First-principles data

At the r2SCAN + Kubo-Greenwood on PBEsol geometries level, randomly placed Ga atoms on Rh sites in Rh [Fm-3m] (12.0 per 100 lattice sites, atoms at rest, averaged over directions) shows a residual resistivity ρ0 of 41.5 micro-ohm cm and a residual resistivity per unit defect concentration of 3.5 μΩ cm per % of sites.
At the PBEsol + Kubo-Greenwood level, randomly distributed substitutional Cl on Al sites in Al$_3$Sc (scandium trialuminide) [No. 221] (5.8 defects per 100 lattice sites, i.e. 8% of the Al sublattice, static lattice, directionally averaged) (remark: many defects may have changed form on relaxing) shows a residual resistivity ρ0 of 98.9 micro-ohm cm and a residual resistivity per unit defect concentration of 17 μΩ cm per % of sites.
At the r2SCAN + Kubo-Greenwood on PBEsol geometries level, randomly placed Ti atoms on Al sites in CuAl2 [I4/mcm] (11.9 per 100 lattice sites, or 18% of the Al sites, atoms at rest, averaged over directions) shows a residual resistivity ρ0 of 105 micro-ohm cm and a residual resistivity per unit defect concentration of 8.8 μΩ cm per % of sites.